Simulation summary

r2SCAN meta-GGA predicts that a (101) slab of Ca4AuZn (P4/mmm) (10.5 Å thick film) has a mean distance to the nearest neighbour of 3.005 Å, a distance between the film's outermost nuclei of 9.556 Å and a shortest distance between two atoms of 2.914 Å.
r2SCAN meta-GGA predicts that a (110) slab of PtAu5Ag4 (P4/mmm) (8.1 Å thick film) has a mean distance to the nearest neighbour of 2.831 Å, a distance between the film's outermost nuclei of 6.218 Å and a shortest distance between two atoms of 2.758 Å.
DFT (PBEsol) gives a (11-20) thin film of Ca2N (thickness ~7 Å, Ba replacing the outermost Ca atoms) a mean distance to the nearest neighbour of 2.321 Å, a height between the outermost atoms of 6.002 Å and a distance from a replaced site to the nearest atom of the rest of the film of 2.367 Å.
HSE06 hybrid DFT gives a (11-20) slab of KZnP (P-6m2) (8.1 Å thick film) a mean distance to the nearest neighbour of 2.550 Å, a distance between the film's outermost nuclei of 7.127 Å and a shortest distance between two atoms of 2.194 Å.
r2SCAN meta-GGA predicts that a (110) slab of rock-salt ZnO (4.5 Å thick film) has a mean distance to the nearest neighbour of 2.086 Å, a distance between the film's outermost nuclei of 2.897 Å and a shortest distance between two atoms of 2.077 Å.
r2SCAN meta-GGA predicts that the (110) surface of HfZr2Zn3 (P4/mmm) (7.0 Å film) has a mean distance to the nearest neighbour of 2.831 Å, a distance between the film's outermost nuclei of 4.799 Å and a shortest distance between two atoms of 2.791 Å.
r2SCAN meta-GGA predicts that a (010) slab of BaIn (Cmcm) (6.2 Å thick film) has a mean distance to the nearest neighbour of 3.367 Å, a distance between the film's outermost nuclei of 4.636 Å and a shortest distance between two atoms of 3.203 Å.
r2SCAN meta-GGA gives a (010) slab of LaPd8In2 (P-1) (12.3 Å thick film) a mean distance to the nearest neighbour of 2.753 Å, a distance between the film's outermost nuclei of 11.63 Å and a shortest distance between two atoms of 2.716 Å.
r2SCAN meta-GGA gives the (110) surface of RuIr2NiAl4 (P4mm) (8.4 Å film) a mean distance to the nearest neighbour of 2.501 Å, a distance between the film's outermost nuclei of 6.527 Å and a shortest distance between two atoms of 2.380 Å.
r2SCAN meta-GGA predicts that a (100) slab of CaScTiPt2 (I-4m2) (8.7 Å thick film) has a mean distance to the nearest neighbour of 2.640 Å, a distance between the film's outermost nuclei of 6.940 Å and a shortest distance between two atoms of 2.426 Å.
DFT (PBEsol) predicts that a (100) slab of UBiTe (P4/nmm) (4.3 Å thick film) has a mean distance to the nearest neighbour of 3.044 Å, a distance between the film's outermost nuclei of 3.722 Å and a shortest distance between two atoms of 3.015 Å.
DFT (PBEsol) predicts that a (100) slab of NbNi8 (I4/mmm) (3.7 Å thick film) has a mean distance to the nearest neighbour of 2.378 Å, a distance between the film's outermost nuclei of 2.400 Å and a shortest distance between two atoms of 2.233 Å.
r2SCAN meta-GGA gives the (10-10) surface of CeSn (P63/mmc) (11.3 Å film) a mean distance to the nearest neighbour of 3.080 Å, a distance between the film's outermost nuclei of 7.225 Å and a shortest distance between two atoms of 3.062 Å.
r2SCAN meta-GGA predicts that the (110) surface of ScZrRuAg (P4mm) (4.5 Å film) has a mean distance to the nearest neighbour of 2.655 Å, a distance between the film's outermost nuclei of 2.333 Å and a shortest distance between two atoms of 2.548 Å.
r2SCAN meta-GGA predicts that a (010) slab of YWB4 (Pbam) (11.6 Å thick film) has a mean distance to the nearest neighbour of 1.982 Å, a distance between the film's outermost nuclei of 10.03 Å and a shortest distance between two atoms of 1.680 Å.
DFT (PBEsol) predicts that a (001) thin film of CrRh2 (thickness ~11 Å, V replacing the outermost Cr atoms) has a mean distance to the nearest neighbour of 2.502 Å, a height between the outermost atoms of 9.428 Å and a distance from a replaced site to the nearest atom of the rest of the film of 2.473 Å.
r2SCAN meta-GGA predicts that a (110) slab of half-Heusler TiNiSb (10.4 Å thick film) has a mean distance to the nearest neighbour of 2.495 Å, a distance between the film's outermost nuclei of 8.733 Å and a shortest distance between two atoms of 2.373 Å.
DFT (PBEsol) predicts that a (100) slab of RbK2NbO4 (I-42m) (11.8 Å thick film) has a mean distance to the nearest neighbour of 2.165 Å, a distance between the film's outermost nuclei of 10.02 Å and a shortest distance between two atoms of 1.849 Å.
r2SCAN meta-GGA predicts that a (110) slab of YScRhPt (P4mm) (11.7 Å thick film) has a mean distance to the nearest neighbour of 2.758 Å, a distance between the film's outermost nuclei of 9.791 Å and a shortest distance between two atoms of 2.613 Å.
r2SCAN meta-GGA predicts that a (010) slab of AgCuGeSe3 (Cc) (12.1 Å thick film) has a mean distance to the nearest neighbour of 2.396 Å, a distance between the film's outermost nuclei of 10.95 Å and a shortest distance between two atoms of 2.314 Å.
r2SCAN meta-GGA predicts that the (10-10) surface of Ca2Pd4InSn (P-3m1) (7.9 Å film) has a mean distance to the nearest neighbour of 2.728 Å, a distance between the film's outermost nuclei of 6.268 Å and a shortest distance between two atoms of 2.625 Å.
r2SCAN meta-GGA predicts that the (10-10) surface of MgScPt (P-62m) (6.1 Å film) has a mean distance to the nearest neighbour of 2.649 Å, a distance between the film's outermost nuclei of 4.547 Å and a shortest distance between two atoms of 2.592 Å.
DFT (PBEsol) gives a (311) slab of L12 Pu3Ga (6.7 Å thick film) (remark: not the ground state) a mean distance to the nearest neighbour of 3.019 Å, a distance between the film's outermost nuclei of 5.453 Å and a shortest distance between two atoms of 2.991 Å.
r2SCAN meta-GGA gives a (110) slab of SrLaAgIn (F-43m) (11.0 Å thick film) a mean distance to the nearest neighbour of 3.194 Å, a distance between the film's outermost nuclei of 9.070 Å and a shortest distance between two atoms of 3.132 Å.
r2SCAN meta-GGA gives a (110) slab of Y5Ir4Ni (P4/mmm) (9.4 Å thick film) a mean distance to the nearest neighbour of 2.816 Å, a distance between the film's outermost nuclei of 7.413 Å and a shortest distance between two atoms of 2.663 Å.
r2SCAN meta-GGA predicts that a (010) slab of Nb5TiC6 (C2/m) (14.1 Å thick film) has a mean distance to the nearest neighbour of 2.171 Å, a distance between the film's outermost nuclei of 12.54 Å and a shortest distance between two atoms of 2.080 Å.
r2SCAN meta-GGA gives a (010) slab of WMo2Ge6 (Fmmm) (8.2 Å thick film) a mean distance to the nearest neighbour of 2.648 Å, a distance between the film's outermost nuclei of 6.771 Å and a shortest distance between two atoms of 2.628 Å.
r2SCAN meta-GGA predicts that a (0001) slab of Pt2Te (P63/mmc) (4.3 Å thick film) has a mean distance to the nearest neighbour of 2.662 Å, a distance between the film's outermost nuclei of 2.816 Å and a shortest distance between two atoms of 2.662 Å.
r2SCAN meta-GGA predicts that the (110) surface of La2AsSe (P4/mmm) (9.1 Å film) has a mean distance to the nearest neighbour of 3.006 Å, a distance between the film's outermost nuclei of 6.332 Å and a shortest distance between two atoms of 2.933 Å.
r²SCAN+D3(BJ) predicts that a 2D sheet of TiVSn2S8 (P2/m) (2-layer stack) has a mean distance to the nearest neighbour of 2.397 Å, a height between the outermost atoms of 8.644 Å and a mean spacing of the layers of 5.755 Å.
r2SCAN meta-GGA predicts that the (010) surface of Mo2AsS2 (P21/m) (9.5 Å film) has a mean distance to the nearest neighbour of 2.365 Å, a distance between the film's outermost nuclei of 9.005 Å and a shortest distance between two atoms of 2.259 Å.
DFT (PBEsol) predicts that a (001) slab of GdNbO4 (P2/c) (10.6 Å thick film) has a mean distance to the nearest neighbour of 1.945 Å, a distance between the film's outermost nuclei of 9.955 Å and a shortest distance between two atoms of 1.824 Å.